Computed values

We ran RPA@PBEsol//r2SCAN+rVV10 on BCl₃ on the bare molybdenum (110) surface (associative (non-dissociative) adsorption at 0.89 nm⁻²) (remark: not checked against measurements; at best metastable, as a reacted form is lower in r2SCAN+rVV10) and found that its E_slab+ads − E_slab − E_ads,free is -1.91 eV.

We ran r2SCAN + T-matrix and Boltzmann transport on Mn on the Ge site in zinc-blende GeSi (ordered configuration, charge state 0, spin S = 3/2) (remark: this method missed its lab check; leaves out scattering by the defect's spin or reorientation; rough, as its electronic state depends on the k-points; the real, disordered material conducts heat much less well) and found that its lattice thermal conductivity at 300 K for a defect concentration of 1 × 10¹⁷ cm⁻³ is 124 W m⁻¹ K⁻¹, its 300 K lattice thermal conductivity at a defect density of 1E18 cm-3 is 107 W m⁻¹ K⁻¹, its phononic thermal conductivity at 300 K with 1 × 10¹⁹ defects per cubic centimetre is 69.8 W m⁻¹ K⁻¹, its phonon thermal conductivity at 300 K and a defect density of 1 × 10²⁰ cm⁻³ is 28.3 W m⁻¹ K⁻¹ and its lattice part of the thermal conductivity at 300 K with 1 × 10²¹ defects per cm³ is 8.41 W m⁻¹ K⁻¹.

We ran HSE06 ΔSCF on r2SCAN geometries on an In atom (neighbours O at 2.04, 2.09, 2.09 and 2.52 Å; H at 1.75 Å; nearest metal Zn at 3.05 Å; 1.75 Å from the defect) at an O vacancy holding two H (charge 0; as two H on metals; the missing O was bonded to 1 In, 1 Ga and 1 Zn; nearest metals Ga at 2.0 Å, Zn at 2.2 Å, In at 2.2 Å, Ga at 3.0 Å and Zn at 3.7 Å) in amorphous InGaZnO4 of low density (4.75 g/cm³) (remark: not checked against measurements; a learned potential made the glass) and found that its EB(In 3d) − ⟨EB(In 3d, defect-free film)⟩ is 0.07 eV.

When an N atom (in C4H14N3Sn; bonded to 2 H and Sn; accepting an H bond from O) of the adsorbed product of the step O-Sn(NMe2)3* + NH3 → O-Sn(NH2)(NMe2)2* + HNMe2 (earlier: Sn(NMe2)4 binds at O-H and loses NMe2 as HNMe2) on silanol-terminated SiO₂ (α-cristobalite, (101) face) with 4.9 single ≡Si–OH sites per nm² (adsorbed at a surface density of 0.61 × 10¹⁴ per cm²) is calculated with r2SCAN ΔSCF on r2SCAN+rVV10 geometries (remark: not checked against measurements; the product may have lower forms), the nitrogen 1s core-electron binding energy shift (ΔCEBE) from N bonded to 3 H in gaseous NH₃ is -0.81 eV, the N 1s binding-energy shift excluding final-state relaxation, relative to N coordinated to 3 H in gaseous NH₃ is 1.54 eV and the final-state relaxation contribution to the N 1s chemical shift from nitrogen bonded to 3 hydrogen atoms in the free NH₃ molecule is -2.35 eV.